## 6-atom Au cluster on Ru(0001), with a full layer of H in fcc hollows, lowest in energy among the heaped or upright isomers
r²SCAN+rVV10 results
minimum Au-Au interatomic distance in the cluster: 2.70 Å
minimum distance to surface H atoms: 1.84 Å
cluster net charge from Bader analysis: -0.32 e
net Hirshfeld spin moment of the cluster: 0.0 μ_B
E_adh (vs. isolated cluster at its as-adsorbed geometry, positive if bound): 5.93 eV